Computed values

[optB88-vdW//rev-vdW-DF2] SiHF adsorbed on Ni/Si-terminated NiSi(111) (remark: the same calculation in rev-vdW-DF2 missed its lab check): energy of formation from HF(g), SiH4(g) and H2(g) = -1.92 eV
[PBEsol] bcc W(310) surface vacancy, larger surface supercell with 156 sites in total, non-reconstructed (remark: not checked against measurements): formation energy, with the bulk as the reference state = 0.27 eV
[RPBE//rev-vdW-DF2] PO(ads) on Mo(321) (remark: the same calculation in rev-vdW-DF2 missed its lab check): energy of formation from H2O(g), PH3(g) and H2(g) = -2.27 eV
[HSE06] interstitial F in amorphous InGaZnO4 of low density (5.53 g/cm³), at a site where it rests at charge -1 as a fluoride ion, with F bonded to Ga at 2.00 Å, In at 2.20 Å, Fermi level at the conduction band minimum, against ½F2 (remark: a learned potential made the glass; not checked against measurements; one site in one model): E_f (q = -1) = -3.11 eV
[RPBE//rev-vdW-DF2] adsorbed CH3NC on Sc–Si-terminated ScSi(010) (lattice constants ordered c < a < b) (remark: the same calculation in rev-vdW-DF2 missed its lab check): energy of formation from CH4(g), NH3(g) and H2(g) = 3.10 eV
[RPBE//rev-vdW-DF2] CCCHCC adsorbed on Al-terminated θ-CuAl2(001) (remark: the same calculation in rev-vdW-DF2 missed its lab check): formation energy relative to CH4(g) and H2(g) = 9.20 eV
[HSE06] interstitial H near the a-HfO2/a-InGa3Zn2O8 interface, depth of 4.9 Å in amorphous InGa3Zn2O8 from interface 1, 1 O neighbor(s) in charge state +1, 1 Ga and 1 Zn neighbor(s) in charge state -1, E_F = E_VBM of a-InGa3Zn2O8, referenced to molecular H2 (remark: one site in one model; not checked against measurements): E_f (q = -1) = 4.01 eV
[RPBE//rev-vdW-DF2] Hf(N(CH3)2)N adsorbed on Hf/N-terminated HfN(100) (remark: the same calculation in rev-vdW-DF2 missed its lab check; the program warned about an electronic state): formation energy (reference phases: Hf(s), CH4(g), NH3(g), H2(g)) = 1.97 eV
[HISS] S monovacancy near the interface of h-BN-capped monolayer MoS2, 1.5 Å into the monolayer MoS2 from interface 2, at a site bonded to 3 Mo, Fermi level at the VBM of monolayer MoS2, against orthorhombic S8 (remark: one site in one model; not converged with the cell's size; not checked against measurements): E_f (q = -2) = 6.57 eV
[r2SCAN] interstitial O near the a-HfO2/a-InGaZn4O7 interface, 1.9 Å into the amorphous HfO2 from interface 1, bonded to 2 Hf + 1 O at charge +2, bonded to 4 Hf at charge -2, Fermi level at the VBM of amorphous InGaZn4O7, against O2 molecules (remark: one site in one model; not checked against measurements): E_f (q = +1) = 0.35 eV, E_f (q = 0) = 0.62 eV, E_f (q = -1) = 1.67 eV, E_f (q = -2) = 2.32 eV
[HSE06] N_O in amorphous In-Ga-Zn-O (In:Ga:Zn = 3:1:2), relative to half a molecule each of N2 and O2, electron chemical potential at the CBM, O site originally bonded to In at 2.07, 2.13 and 2.15 Å (remark: a learned potential made the glass; not checked against measurements, and a related check on crystals missed; one site in one model; includes a lasting rearrangement of the glass): E_f (q = +1) = 5.14 eV
[rev-vdW-DF2] RuCp adsorbed on Ru(0001) (remark: this method missed its lab check): energy of formation from Ru(s), CH4(g) and H2(g) = 4.95 eV
[r2SCAN+rVV10//rev-vdW-DF2] Si-terminated IrSi(011) slab (axes b < a < c) carrying adsorbed B2 (remark: the same calculation in rev-vdW-DF2 missed its lab check): formation energy relative to BH3(g) and H2(g) = -1.23 eV
[HSE06 (relaxed in HSE06)] F_O in amorphous In-Ga-Zn-O (In:Ga:Zn = 5:1:3), mean over sites, Fermi level at the conduction band minimum, against ½F2 and ½O2 (remark: a learned potential made the glass; not checked against measurements; some sites trap no further electrons; some of its traps are shallow in r2SCAN, and may ionise in a larger cell): E_f (q = -1) = 0.84 eV
[r2SCAN+rVV10//rev-vdW-DF2] Ta(N(CH3)2)5(NH2) adsorbed on N-terminated ε-TaN(10-11) (remark: the same calculation in rev-vdW-DF2 missed its lab check; some starts fell apart, so it may be short-lived): formation energy (reference phases: Ta(s), CH4(g), NH3(g), H2(g)) = 5.72 eV
[rev-vdW-DF2] atomic N adsorbed on Ir(111) precovered with 3.9 C per nm², 1.03 nm² cell (remark: this method missed its lab check on clean surfaces; the search may have missed a lower arrangement of the layer): formation energy relative to NH3(g) and H2(g) = 1.06 eV, adsorption energy relative to that on the clean surface (positive = destabilized) = 0.56 eV
[RPBE//rev-vdW-DF2] Mo(HCl)NCl3 adsorbed on Mo/N-terminated β-Mo2N(001) (remark: the same calculation in rev-vdW-DF2 missed its lab check; some starts fell apart, so it may be short-lived): formation energy (reference phases: Mo(s), HCl(g), NH3(g), H2(g)) = -3.14 eV
[HISS] self-trapped hole center in the peroxide configuration (q = +2) in amorphous In-Ga-Zn oxide (1:1:2 cation ratio), within a few Å of an O atom contributing to the VBM, initially threefold coordinated by Zn (1.83, 1.91, 1.92 Å), electron chemical potential at the CBM, perfect film as reference (remark: a learned potential made the glass; not checked against measurements, and a related check on crystals missed; one site in one model): E_f (q = +2) = 4.82 eV
[HISS] an O vacancy near the interface of SiO2 on Si0.5Ge0.5(001) strained to Si, 0.1 Å into the Si0.5Ge0.5 from interface 2, at a site bonded to 2 Si, Fermi level at the VBM of Si0.5Ge0.5, against O2 molecules (remark: one site in one model; not checked against measurements): E_f (q = 0) = 5.68 eV
[HISS] interstitial O near the a-Al2O3/a-InGaZn4O7 interface, 2.5 Å into the amorphous InGaZn4O7 from interface 2, bonded to 3 In at charge 0, bonded to 3 In at charge -2, Fermi level at the VBM of amorphous InGaZn4O7, against O2 molecules (remark: one site in one model; includes a wider rearrangement of the stack; not converged with the cell's size; not checked against measurements): E_f (q = -2) = 5.44 eV
[optB88-vdW//rev-vdW-DF2] SiH3 adsorbed on Si-terminated C54-TiSi2(111) precovered with 7.3 Cl per nm², 1.36 nm² cell (remark: the same calculation in rev-vdW-DF2 missed its lab check on clean surfaces; the surface itself rearranges; the layer rearranges into a lower form than its reference; an adsorbed state may be short-lived; the layer has a lower arrangement that the search missed; may include a further rebuilding of the surface): formation energy relative to SiH4(g) and H2(g) = -0.46 eV, adsorption energy relative to that on the clean surface (positive = destabilized) = -0.12 eV
[r2SCAN] interstitial oxygen in amorphous indium gallium zinc oxide (In:Ga:Zn = 5:1:6), site relaxing to a peroxide at q = 0, d(O–Zn) = 2.04 Å and d(O–In) = 2.22 Å on the first O, d(O–In) = 2.36, 2.44, 2.47 Å on the second, E_F = E_CBM, μ_O = ½E(O2) (remark: a learned potential made the glass; not checked against measurements, and a related check on crystals missed; one site in one model; includes a lasting rearrangement of the glass): E_f (q = -2) = -0.62 eV
[optB88-vdW//rev-vdW-DF2] COH(ads) on Rh(211) (remark: the same calculation in rev-vdW-DF2 missed its lab check): energy of formation from CH4(g), H2O(g) and H2(g) = 0.95 eV
[DD-PBE0] O vacancy filled by one H in amorphous In-Ga-Zn oxide, In:Ga:Zn atomic ratio 4:1:1, mean over sites, Fermi level at the conduction band minimum, against ½O2 and ½H2 (remark: a learned potential made the glass; not checked against measurements; some of its traps are shallow in r2SCAN, and may ionise in a larger cell): E_f (q = -1) = 4.58 eV
[r2SCAN] F dopant at the O site of amorphous In-Ga-O with cation ratio In:Ga = 2:1, mean over sites, Fermi level at the conduction band minimum, against ½F2 and ½O2 (remark: a learned potential made the glass; not checked against measurements): E_f (q = +1) = -1.30 eV
[r2SCAN+rVV10//rev-vdW-DF2] surface-bound WI on silicon-terminated tetragonal WSi2(112) (remark: the same calculation in rev-vdW-DF2 missed its lab check): energy of formation from W(s), HI(g) and H2(g) = -1.30 eV
[rev-vdW-DF2] cyclo[CCHCHCHCHCH] adsorbed on Si-terminated TiSi(210) (axes b < c < a) (remark: this method missed its lab check): formation energy relative to CH4(g) and H2(g) = 6.09 eV
[rev-vdW-DF2] adsorbed CH2C on Al-terminated Al3Ta(110) (remark: this method missed its lab check): formation energy relative to CH4(g) and H2(g) = 2.52 eV
[r2SCAN+rVV10//rev-vdW-DF2] Al(acac)(CH3) adsorbed on Al/Sc-terminated Al3Sc(111), acac: acetylacetonate (remark: the same calculation in rev-vdW-DF2 missed its lab check; some starts fell apart, so it may be short-lived): formation energy (reference phases: Al(s), CH4(g), H2O(g), H2(g)) = 3.45 eV
[HSE06] vacant O site near the boundary between non-crystalline HfO2 and non-crystalline In3GaZn2O8, with the Fermi level at the a-In3GaZn2O8 VBM and O2 molecules as reference state, 1.7 Å into a-In3GaZn2O8 from interface 1, bonds to 1 gallium, 2 indium and 1 zinc (remark: one site in one model; a nearby site is lower; a lower state of another sort isn't counted; a lower structure may be missing; not checked against measurements): E_f (q = +2) = 0.33 eV
[optB88-vdW//rev-vdW-DF2] Co(tmeda)(C2H4)Cl adsorbed on Al/Co-terminated CoAl(110), tmeda: tetramethylethylenediamine (remark: the same calculation in rev-vdW-DF2 missed its lab check; a pose with a barely broken bond is lower; some starts fell apart, so it may be short-lived): formation energy (reference states: Co(s), CH4(g), NH3(g), HCl(g), H2(g)) = 5.04 eV
[r2SCAN+rVV10//rev-vdW-DF2] adsorbed Ni(PF3)3 on Si-terminated NiSi2(111) (remark: the same calculation in rev-vdW-DF2 missed its lab check): formation energy (reference phases: Ni(s), HF(g), PH3(g), H2(g)) = -7.07 eV